Simulation summary

Crystal, System, Theory, Remark, "O 1s core ionization energy (relative to the vacuum level of the surface with no adsorbate, calibrated using one experimental peak) [eV]", ΔEB(O 1s) relative to the substrate line [eV]
"hydroxylated monoclinic HfO2(-111), with 2.3 terminal OH and 2.3 bridging OH per nm²", "O atom (in C7H12NOZr; bonded to H and Zr, and to Hf of the surface) of the adsorbed product of the step O-Zr(C5H5)(NMe2)2* + H2O → O-Zr(C5H5)(NMe2)(OH)* + HNMe2 (earlier: ZrCp(NMe2)3 binds at O-H and loses NMe2 as HNMe2), coverage 0.76 per nm²", HSE06 ΔSCF on r²SCAN+rVV10 geometries, "its lab check passed, but had no case like this; the product may have lower forms", 537.19, 2.00
(101) face of alpha-cristobalite SiO2 carrying 4.9 hydroxyls per square nanometre as single silanols, "O atom (in C5H15N2O3Sn; bonded to O and Sn) of the adsorbed product of the step O-SnMe(NMe2)2* + O3 → O-Sn(NMe2)2(OOOMe)* (earlier: SnMe(NMe2)3 binds at O-H and loses NMe2 as HNMe2), surface coverage 0.61 nm⁻²", HSE06 ΔSCF on r²SCAN+rVV10 geometries, "its lab check passed, but had no case like this; the product may have lower forms; less sure, as electrons probably drifted into a level that the hole pulls down", 538.37, 0.42